Computed values

crystal & symmetry & case & functional & surface energy [J/m²] \\
\hline
AuCuIn (1 1 0) & I4mm & film thickness 9.6 Å & optB88-vdW & 0.8 \\